When Br in an interstitial position (Br_{i}) in TiSi2 (space group Cmcm) (energetically most favorable site, Br dislodges Si and takes its place, 6 Ti and 7 Si around Br, host Si moved off regular sites) is calculated with r2SCAN meta-GGA, the shortest Br-Ti distance is 2.63 Å, the shortest Br-Si distance is 2.78 Å and the distance of Br from the nearest ideal Si site (a vacated one) is 0.09 Å.